{"compound": "AuMgB4", "space_group": "#191", "system": "1 + 1 superlattice", "method": "r²SCAN", "remark": "doubtful", "lattice parameter c [Å]": 7.286, "mean separation ⟨d⟩ between gold and its 12 closest neighbors [Å]": 2.646}
{"compound": "Co3Ga", "space_group": "I4/mmm", "method": "GGA-PBEsol", "remark": "doubtful", "lattice parameter c [Å]": 6.800}